Calculated properties

| compound | space group | system | functional | remark | result |
|---|---|---|---|---|---|
| FeCu2 | P21/m | +3% shear strain between [100] and [010] | DFT-PBEsol | not the ground state | mean distance to the nearest neighbour 2.485 Å; shortest distance from Cu to its first shell of neighbours 2.495 Å; longest distance from Cu to its first shell of neighbours 2.596 Å |
| orthorhombic ordered SrIn0.75Al0.25 | Pmm2, #25 | +2.4% shear strain between [100] and [001] | DFT (r2SCAN) | - | mean distance to the nearest neighbour 3.227 Å; shortest distance from Al to its first shell of neighbours 2.965 Å; longest distance from Al to its first shell of neighbours 2.965 Å |
| calcium ferrite-type CaAl2O4 | - | +3% biaxial strain in the (001) plane, other dimensions held | DFT (r2SCAN) | - | mean distance to the nearest neighbour 1.999 Å; shortest distance from O to its first shell of neighbours 1.893 Å; longest distance from O to its first shell of neighbours 2.070 Å |
| tetragonal intermetallic Hf2Mn | I4/mmm, #139 | on the lattice of Ta2Mn | DFT (r2SCAN) | - | mean distance to the nearest neighbour 2.621 Å; mean distance from the Hf site to its 14 nearest neighbours 2.924 Å |
| rhombohedral Ti3MoC3N | R3m, #160 | -2.25% biaxial strain in the (10-10) plane, other dimensions held | DFT (r2SCAN) | - | mean distance to the nearest neighbour 2.104 Å; shortest distance from C to its first shell of neighbours 2.085 Å; longest distance from C to its first shell of neighbours 2.153 Å |
| tetragonal chromium nickel arsenide (CrNi6As) | P4/mmm, #123 | on the lattice of CrNi6Sb | DFT (r2SCAN) | - | mean distance to the nearest neighbour 2.547 Å; mean distance from the As site to its 12 nearest neighbours 2.550 Å |
| tetragonal barium fluoride (BaF2) | P4/nmm, #129 | -1.5% uniaxial strain along [110], other dimensions held | hybrid DFT (HSE06) | - | mean distance to the nearest neighbour 2.602 Å; shortest distance from Ba to its first shell of neighbours 2.587 Å; longest distance from Ba to its first shell of neighbours 2.984 Å |
| eta-AuSn4 | Ccce, #68 | +3% uniaxial strain along [010], other dimensions held | DFT (r2SCAN) | - | mean distance to the nearest neighbour 2.903 Å; shortest distance from Sn to its first shell of neighbours 2.903 Å; longest distance from Sn to its first shell of neighbours 3.124 Å |
| GaMnIr2 | P4/mmm | spins 120° spiral | DFT-PBEsol | - | mean distance to the nearest neighbour 2.604 Å |
| orthorhombic intermetallic V2Ir5Mn | Amm2, #38 | on the lattice of Ta2Ir5Mn | DFT (r2SCAN) | doubtful | mean distance to the nearest neighbour 2.719 Å; mean distance from the V site to its 12 nearest neighbours 2.762 Å |
| WMo3S6Se2 | Imm2 | +5.4% shear strain between [001] and [100] | r2SCAN+D3(BJ) | - | mean distance to the nearest neighbour 2.404 Å; shortest distance from S to its first shell of neighbours 2.382 Å; longest distance from S to its first shell of neighbours 2.432 Å |
| WSTe | P2/m | on the lattice of TiSTe | r2SCAN+rVV10 | - | mean distance to the nearest neighbour 2.552 Å; mean distance from the W site to its first shell of neighbours 2.451 Å |
| Ni4Co4Si3Ge | Pm | on the lattice of Pt4Co4Si3Ge | DFT (r2SCAN) | - | mean distance to the nearest neighbour 2.413 Å; mean distance from the Ni site to its 13 nearest neighbours 2.691 Å |
| monoclinic hafnium aluminum fluoride (HfAl2F8) | C2/m, #12 | on the lattice of HfGa2F8 | DFT-PBEsol | doubtful | mean distance to the nearest neighbour 1.952 Å |
| Sr2RhFeGe2 | P-4m2 | on the lattice of Sr2RhFeSi2 | DFT-PBEsol | - | mean distance to the nearest neighbour 2.655 Å; mean distance from the Ge site to its 4 nearest neighbours 2.408 Å |
| tetragonal intermetallic Y4Rh3Pt | P4/mmm, #123 | +3% biaxial strain in the (110) plane, other dimensions held | DFT (r2SCAN) | - | mean distance to the nearest neighbour 3.031 Å; shortest distance from Y to its first shell of neighbours 3.028 Å; longest distance from Y to its first shell of neighbours 3.040 Å |